Calculated properties

At the r2SCAN+rVV10 level, the (010) surface of AgGaSSe [Cc] (4.1 Å film) shows an ionisation energy of 6.33 eV.

At the DFT-PBEsol level, an orthorhombic hafnium(IV) oxide(001) slab [Pbca, #61] (film thickness 5.1 Å) shows an ionisation energy of 7.34 eV.

At the HSEsol level, a freestanding sheet of rhombohedral GeSb2Se2Te2 [R3m, #160] (1-layer-thick film) (remark: doubtful) shows an ionisation energy of 6.04 eV.

At the rev-vdW-DF2 level, a freestanding sheet of monoclinic W2S3Se [P2/m, #10] (2 ML) shows an ionisation energy of 5.13 eV.